zinc metagermanate ilmenite, substitutional Cr on the Zn site (Cr$_{\mathrm{Zn}}$), 1 in 8 by DFT (r2SCAN) (remark: doubtful: the run may have ended in a false, metastable or unconverged electronic or spin state) → computed highest occupied to lowest unoccupied eigenvalue gap 0.000 eV